DFT results

Within DFT-HSE06, an Ir substitutional on Hf (Ir_{Hf}) in monoclinic HfO₂ (net spin 1 μB at charge -2 and 0 μB at charge -3) (remark: one charge is never the lowest (negative U)) is found to have an E(−2/−3) - E_VBM of 4.10 eV and an E_CBM - E(−2/−3) of 1.62 eV.